Computed values

| crystal | space group | system | functional | remark | result |
|---|---|---|---|---|---|
| (10-10) Ca₃STe₂ surface | P6₃/mmc | 7.3 Å thick layer | r²SCAN+SOC | doubtful: the cells may differ in a second way, such as a distortion that only some of them made, so their differences needn't come from the stated change | specific surface energy 0.8 J/m^2 |
| SrIrIn4 | Pmma | Zn substituting for In (next to 2 Ir), 1 in 16 | r2SCAN meta-GGA | - | density of electronic states g(E) within roughly 0.4 eV on either side of the Fermi level 0.340 states/eV per atom |
| CdZn₂STe₂ | C222 | - | optB88-vdW | doubtful: it includes the strain energy of another functional's geometry | formation energy per atom -0.5 eV atom⁻¹ |
| Fe₃Co₃Ni | I4mm | - | EAM (force field) | - | c44 100.9 GPa; Poisson's ratio (Hill) 0.354; isotropic aggregate VP 4.979 km s⁻¹; transverse elastic wave velocity in the polycrystal 2.369 km s⁻¹; Debye characteristic temperature from elastic data 353.1 K |
| (101) YbPb surface | P4/mmm | 13.8 Å thick layer | r2SCAN meta-GGA | - | E_vac − EF 3.5 eV |
| Mo₄P₃As₅ | Cm | neutral antisite P on the Mo sublattice (next to 5 As and 3 P), 36-atom supercell, elemental reference states | DFT (PBEsol) | - | formation enthalpy 2.9 eV |
| (10-11) SrOs₂O₆ surface | P-31m | 10.2 Å thick layer | r²SCAN+D3(BJ)-ATM | - | specific surface energy 0.9 J/m^2 |
| (010) RbKN₄ surface | C2/m | 8.9 Å thick layer | r²SCAN+SOC | - | density of electronic states g(E) within roughly 0.2 eV on either side of the Fermi level 0.715 states/eV per atom |
| (110) Rb₂TeO₂F₄ surface | C2/m | 5.2 Å thick layer | r2SCAN meta-GGA | - | specific surface energy 0.2 J/m^2 |
| Ba₂MgB₂S₆ | C2/m | - | HSE06 hybrid DFT | - | closest atom–atom distance 1.800 angstrom |
| (101) TaRh surface | P4/mmm | 13.7 Å thick layer | r2SCAN meta-GGA | - | mean distance to the closest neighbouring atom 2.664 angstrom; geometric slab thickness excluding atomic radii 11.57 angstrom; closest atom–atom distance 2.627 angstrom |
| Hf₃Si₂ | P4/mbm | - | HISS | - | density of electronic states g(E) within roughly 0.4 eV on either side of the Fermi level 0.456 states/eV per atom |
| (100) WRh₂Cu surface | I4/mmm | 9.6 Å thick layer | PET-OMAD-S (machine-learned potential) | - | specific surface energy 2.7 J/m^2 |
| ScSbNi₂O₆ | R3 | - | PBEsol+DMFT | - | largest long-lived d-shell local moment in the paramagnetic state 1.882 μ_B; largest instantaneous d-electron local moment 1.918 μ_B |
| InMnI₃ | C2/m | - | optB88-vdW | not the ground state | reciprocal of the direction-averaged inverse hole effective mass 0.582 m_e; largest atomic spin magnetic moment 4.366 μ_B |
| MgAl₂O₄ spinel | Fd-3m | In-for-Al substitution, substitution level 1/16 | TM | doubtful: it includes the strain energy of another functional's geometry | substitution energy E_sub 4.4 eV |
| BiSbOS₂ | P4/nmm | P-for-S substitution (1-fold site), doped with 12.5% phosphorus | r²SCAN+D3(BJ) | doubtful | total magnetic moment per cell 0.250 μ_B; largest atomic spin magnetic moment 0.086 μ_B |
| In₃S₄ | C2/m | - | BEEF-vdW | - | density of electronic states g(E) within roughly 0.4 eV on either side of the Fermi level 0.198 states/eV per atom |
| SrPdAl3 | - | (100) film, about 13 Å thick, with Sn for the outermost Al | HISS | - | density of electronic states g(E) within roughly 0.2 eV on either side of the Fermi level 0.384 states/eV per atom |
| Sr2LaTe3 | P-3m1 | (10-10) surface, 11.9 Å film | r²SCAN+SOC | - | E_vac − EF 3.2 eV |
| (010) InGa₄P₄As surface | Cm | 7.9 Å thick layer | HSE06 hybrid DFT | - | IP 5.7 eV |
| SrLaPt₂P₂ | P-3m1 | neutral vacant Pt site, simulation box of 24 atoms | r2SCAN meta-GGA | - | average outward displacement of the defect's nearest neighbors 0.090 angstrom; maximum atomic displacement in the host lattice 0.093 angstrom |
| ZrTiCoNiGe₂ | Pm | - | r²SCAN-L | doubtful: it includes the strain energy of another functional's geometry | energy relative to the composition-weighted average of Zr₂CoNiGe₂ and Ti₂CoNiGe₂ in their Pmc21 forms 14.85 meV per atom |
| CdZn₆S₇ | C2 | neutral vacant Zn site (site 3 of 3), 28-atom supercell, elemental reference states | r²SCAN+D3(BJ)-ATM | doubtful: it includes the strain energy of another functional's geometry | formation enthalpy 4.7 eV |
| CaZnGe | P63/mmc | (11-20) surface, 4.2 Å film | DFT (PBEsol) | - | density of electronic states g(E) within roughly 0.2 eV on either side of the Fermi level 0.270 states/eV per atom |
| (101) Fe₂Co₄CGe₂ surface | I4/mmm | 4.1 Å thick layer | r2SCAN meta-GGA | doubtful | E_vac − EF 4.7 eV |
| (10-10) UCoAl surface | P-62m | 22.3 Å thick layer | r2SCAN meta-GGA | doubtful | density of electronic states g(E) within roughly 0.2 eV on either side of the Fermi level 0.837 states/eV per atom; spin polarisation near the Fermi level 23.75 %; largest atomic spin magnetic moment 1.988 μ_B |
| Y₂IrNi | P4/mmm | - | TASK | - | density of electronic states g(E) within roughly 0.4 eV on either side of the Fermi level 0.487 states/eV per atom |
| MgLaCu | P-62m | neutral Cu vacancy (9-fold site), 27-atom cell, from the pure elements | r2SCAN meta-GGA | - | formation enthalpy 0.7 eV |
| (010) KCN surface | Cc | 6.5 Å thick layer | DFT-LDA | - | electron affinity χ 1.1 eV |
| MoAl₄ | I4/m | - | PET-OMat-S (machine-learned potential) | - | volume per atom 15 A^3/atom |
| (110) FeNi₅ surface | Pmmm | 8.0 Å thick layer | EAM (force field) | - | specific surface energy 1.6 J/m^2 |